orthorhombic ZrP2S7(101) surface (#70) was studied in r2SCAN+rVV10, where its surface energy σ equals 0.26 J/m².

Within r2SCAN+rVV10, cubic W7Ta(110) surface (#229) is found to have a surface energy σ of 3.84 J/m².

Within DFT-r2SCAN, orthorhombic CoVNb(111) surface (#38) is found to have a surface energy σ of 2.88 J/m².

tetragonal Be2Pt2CeN(116) surface (#139) was studied in DFT-PBEsol, where its surface energy σ equals 1.75 J/m².

The (123) surface of Be2SnGeP4 (I-4) was studied in DFT-r2SCAN (remark: may be polar), where its surface energy σ equals 1.12 J/m².

Within DFT-r2SCAN, MnP-type PdGe(101) surface (#62) is found to have a surface energy σ of 1.20 J/m².

Within DFT-r2SCAN, cubic Ga3RuTb(111) surface (#221) is found to have a surface energy σ of 1.54 J/m².

monoclinic Nb3Ho2Si4(30-2) surface (#14) was studied in DFT-r2SCAN, where its surface energy σ equals 2.12 J/m².

Within DFT-r2SCAN, tetragonal W4Nb4Ta(110) surface (#139) is found to have a surface energy σ of 2.67 J/m².

tetragonal FeMo4B3(001) surface (#140) was studied in DFT-r2SCAN, where its surface energy σ equals 3.20 J/m².

Within DFT-r2SCAN, orthorhombic Zr2Hf3Ge3(001) surface (#63) is found to have a surface energy σ of 1.89 J/m².

Within DFT-r2SCAN, alpha-Al2SrO4(100) surface is found to have a surface energy σ of 1.31 J/m².

hexagonal ZrO(11-20) surface was studied in DFT-PBEsol, where its surface energy σ equals 1.74 J/m².

The (0001) surface of NaCeS2 (R-3m) was studied in DFT-r2SCAN, where its surface energy σ equals 0.48 J/m².

Within r2SCAN+rVV10, the (001) surface of ScAsS (P4/nmm) is found to have a surface energy σ of 0.77 J/m².

Within DFT-r2SCAN, the (11-21) surface of YMgAu (P-62m) is found to have a surface energy σ of 1.09 J/m².

Within DFT-r2SCAN, monoclinic Fe6Ge5(021) surface (#12) is found to have a surface energy σ of 1.19 J/m².

Within DFT-r2SCAN, hexagonal Ir3Zr5(10-12) surface (#178) is found to have a surface energy σ of 1.98 J/m².

The (102) surface of SnGe2Si (I-42d) was studied in r2SCAN+rVV10, where its surface energy σ equals 1.21 J/m².

Within DFT-r2SCAN, monoclinic GaK3S3(110) surface (#14) is found to have a surface energy σ of 0.29 J/m².

Within DFT-r2SCAN, the (10-11) surface of Sr4ZrO6 (R-3c) is found to have a surface energy σ of 1.00 J/m².

monoclinic FeNiS4(010) surface (#14) was studied in DFT-r2SCAN, where its surface energy σ equals 0.77 J/m².

Within r2SCAN+rVV10, tetragonal Tl2BaSb(113) surface (#99) is found to have a surface energy σ of 0.59 J/m².

tetragonal Ga2AgLiTe4(102) surface (#82) was studied in r2SCAN+rVV10, where its surface energy σ equals 0.45 J/m².

cubic Ti3ON3(310) surface (#217) was studied in DFT-r2SCAN, where its surface energy σ equals 1.39 J/m².

Within DFT-r2SCAN, the (111) surface of ZrZn2In (P4/mmm) is found to have a surface energy σ of 1.46 J/m².

trigonal FeBi2O6(10-11) surface (#150) was studied in DFT-r2SCAN (remark: may be polar), where its surface energy σ equals 0.53 J/m².

Within DFT-r2SCAN, the (211) surface of LiCuIn2Se4 (I-4) is found to have a surface energy σ of 0.57 J/m².

NiAs-type RhTe(20-21) surface was studied in r2SCAN+rVV10, where its surface energy σ equals 0.72 J/m².

Within DFT-r2SCAN, rhombohedral SnCrO2(01-12) surface (#166) is found to have a surface energy σ of 0.83 J/m².

The (311) surface of Al8SbAs7 (F-43m) was studied in DFT-r2SCAN, where its surface energy σ equals 1.00 J/m².

rhombohedral GaPd3Li4(21-31) surface (#166) was studied in DFT-r2SCAN, where its surface energy σ equals 1.00 J/m².